Calculated properties

compound	space group	case	method	result
Ag1 Au1 S1 Se1	R3m	-	LAK	calculated band-gap energy 0.0 eV
Ag1 In1	P3m1	+2.4% biaxial strain in the (0001) plane	MACE-MPA-0 (machine-learned potential)	mean atomic volume 22 Å³/atom